DFT results

When orthorhombic CrB4 (chromium tetraboride) [Immm] is calculated with HSE, the density of states within about 0.2 eV of the Fermi level is 0.066 states/eV per atom.